LuBaSi₄N₇ (P6₃mc, #186) by DFT-r2SCAN -> nearest-neighbour Si–N distance 1.71 Å, nearest-neighbour Lu–N distance 2.28 Å, nearest-neighbour Ba–N distance 2.98 Å